We ran r2SCAN meta-GGA on trigonal Cs3Hg2PdF9 [P-3m1, #164] and found that its formation energy is -2.18 eV per atom.
When rhombohedral Y6SbO12 [R-3, #148] is calculated with r2SCAN meta-GGA, the volume is 13.6 Å³ per atom.
We ran r2SCAN meta-GGA on Mg5Zn12Al2 [C2/m] and found that its plasma frequency is 5.42 eV, its rms Fermi velocity is 8.20 ×10⁵ m/s, its resistivity times mean free path is 14.7 ×10⁻¹⁶ Ω m², its lowest plasma frequency is 5.22 eV, its highest plasma frequency is 5.77 eV and its resistivity times mean free path along best axis is 13.8 ×10⁻¹⁶ Ω m².
When orthorhombic RhF4 [Fdd2, #43] is calculated with r2SCAN shifted to the HSE06 gap, the refractive index at long wavelengths is 2.04, the electronic permittivity is 4.15, the refractive index at 589 nm is 3.37, the birefringence at long wavelengths is 0.173, the birefringence at 589 nm is 1.695 and the onset of direct absorption at 1 per μm is 2.08 eV.
We ran r2SCAN meta-GGA on tetragonal Sc2RuAg3 [P4/mmm, #123] and found that its states at the Fermi level is 0.34 per eV per atom.
We ran r2SCAN meta-GGA on ScNb6Sn6 [P6/mmm] and found that its states at the Fermi level per eV per atom of its element (Sc 3d) is 0.25, its states at the Fermi level per eV per atom of its element (Nb 4d) is 0.28, its states at the Fermi level per eV per atom of its element (Sn 5s) is 0.013 and its states at the Fermi level per eV per atom of its element (Sn 5p) is 0.084.
When rhombohedral LaScSb2 [R-3m, #166] is calculated with HSE06 hybrid DFT, the computed band gap with spin-orbit coupling is 0.00 eV.
We ran r2SCAN meta-GGA on orthorhombic Zr4IrC2 [Cmcm, #63] and found that its absorption of a small sphere in water (400 to 700 nm) is 16 μm²/μm³ and its absorption of a small sphere in water (700 to 1350 nm) is 5.3 μm²/μm³.
We ran r2SCAN+rVV10 on monoclinic CuTe2Se2 [C2/c, #15] and found that its states at the Fermi level is 0.38 per eV per atom.
When monoclinic Cu2MnSnTe2S2 [C2, #5] is calculated with HSE06 hybrid DFT, the computed least direct gap is 0.97 eV and the computed band gap with spin-orbit coupling is 0.94 eV.
When monoclinic C3H9F5OSiTe [P2_1/c, #14] is calculated with r2SCAN+rVV10, the mean Bader charge (H) is 0.05 e, the mean Bader charge (Si) is 3.02 e, the mean Bader charge (C) is -0.83 e, the mean Bader charge (O) is -1.36 e, the mean Bader charge (Te) is 3.80 e and the mean Bader charge (F) is -0.67 e.
We ran r2SCAN+U shifted to the HSE06 gap on monoclinic BaMnFeF7 [C2/c, #15] and found that its refractive index at long wavelengths is 1.59, its electronic permittivity is 2.54, its refractive index at 589 nm is 1.63, its birefringence at long wavelengths is 0.027, its birefringence at 589 nm is 0.050 and its Abbe number is 13.
We ran r2SCAN meta-GGA on Zr4MnRu3 [P4/mmm] and found that its mean Bader charge (Zr) is 1.40 e, its mean Bader charge (Mn) is -0.83 e and its mean Bader charge (Ru) is -1.58 e.
When monoclinic La2OCl3 [C2/m, #12] is calculated with r2SCAN+rVV10, the mean Bader charge (La) is 1.88 e, the mean Bader charge (O) is -1.38 e and the mean Bader charge (Cl) is -0.75 e.
When triclinic La6TcCl10 [P1, #1] is calculated with r2SCAN+rVV10, the mean Bader basin volume (La) is 23.5 Å³, the mean Bader basin volume (Tc) is 34.0 Å³ and the mean Bader basin volume (Cl) is 31.7 Å³.
We ran HSE06 hybrid DFT on β-PbO2 and found that its computed band gap with spin-orbit coupling is 0.00 eV. As measured, it has an optical gap of 1.7 eV (β).